C adlayer on the Rh(211) surface (1.07 nm² surface supercell) was studied in rev-vdW-DF2 (remark: the surface itself rearranges), where its work function (5.6 per nm²) equals 5.21 eV, its mean Bader charge per adsorbate (5.6 per nm²) equals -0.47 e, its work function (7.5 per nm²) equals 5.25 eV, its mean Bader charge per adsorbate (7.5 per nm²) equals -0.47 e, its work function (9.4 per nm²) equals 5.34 eV and its mean Bader charge per adsorbate (9.4 per nm²) equals -0.51 e.
Within r2SCAN meta-GGA, a free-standing 1.06 nm diameter [100] nanowire of RhSi [P213] (32 atoms per repeat, as Rh16Si16) (remark: this method missed its lab check on elements' work functions) is found to have a work function of 4.79 eV.
Within PBEsol on rescaled r²SCAN geometries, a freestanding 1.37 nm thick membrane with (100) surface orientation, made of zirconium nitride [Fm$\bar{3}$m] (6 monolayers) (remark: this method missed its lab check on elements' work functions) is found to have a work function of 2.32 eV.
an adlayer of PF3 on Ni-terminated δ-Ni2Si(100) (axes b < a < c) (1.05 nm² cell) was studied in rev-vdW-DF2, where its work function (1.0 per nm²) equals 5.18 eV, its mean Bader charge per adsorbate (1.0 per nm²) equals -0.02 e, its work function (1.9 per nm²) equals 5.33 eV, its mean Bader charge per adsorbate (1.9 per nm²) equals -0.01 e, its work function (2.9 per nm²) equals 5.45 eV and its mean Bader charge per adsorbate (2.9 per nm²) equals -0.01 e.
A freestanding 0.8 nm thick membrane with (0001) surface orientation, made of molybdenum phosphide [P$\bar{6}$m2] (5 atomic layers, symmetric P termination) was studied in RPBE on rescaled r²SCAN geometries (remark: this method missed its lab check on elements' work functions), where its work function equals 5.43 eV.
Within PBEsol on rescaled r²SCAN geometries, a free-standing 0.58 nm diameter [010] nanowire of IrSi [Pnma] (6 atoms per repeat, as Ir3Si3) (remark: this method missed its lab check on elements' work functions) is found to have a work function of 4.58 eV.
Within RPBE on rescaled r²SCAN geometries, a freestanding 1.16 nm thick membrane with (100) surface orientation, made of tantalum phosphide [I4$_1$md] (7 monolayers) (remark: this method missed its lab check on elements' work functions) is found to have a work function of 4.60 eV.
A free-standing 0.8 nm diameter [110] nanowire of NbAs [I41md] (14 atoms per repeat, as Nb7As7) was studied in RPBE on rescaled r²SCAN geometries (remark: this method missed its lab check on elements' work functions; partly reconstructed from the ideal cut), where its work function equals 4.19 eV.
BH/Mo(111) (1.2 nm² surface supercell) was studied in rev-vdW-DF2 (remark: at best metastable in rev-vdW-DF2; a forced packing, past saturation), where its work function (23.3 per nm²) equals 4.53 eV and its mean Bader charge per adsorbate (23.3 per nm²) equals -0.25 e.
Within rev-vdW-DF2, Si adlayer on the Cu(111) surface (0.9 nm² surface supercell) is found to have a work function (1.1 per nm²) of 5.01 eV, a mean Bader charge per adsorbate (1.1 per nm²) of 0.30 e, a work function (13.3 per nm²) of 4.63 eV, a mean Bader charge per adsorbate (13.3 per nm²) of 0.06 e, a work function (14.4 per nm²) of 4.55 eV and a mean Bader charge per adsorbate (14.4 per nm²) of 0.05 e.
A free-standing 0.23 nm thick (10-10) film of Ru [P63/mmc] (2 atomic layers, both faces Ru-terminated and cut 0.78 Å above the next layer) was studied in RPBE on rescaled r²SCAN geometries (remark: this method missed its lab check on elements' work functions; the relaxation wasn't fully converged), where its work function equals 4.95 eV.
A freestanding 0.64 nm thick membrane with (110) surface orientation, made of intermetallic IrAl [Pm$\bar{3}$m] (thickness: 3 atomic layers, adsorbate: F (ordered, top side only), coverage: 7.9 atoms/nm²) was studied in RPBE on rescaled r²SCAN geometries (remark: this method missed its lab check on elements' work functions), where its work function (mean of the top and bottom faces) equals 5.47 eV.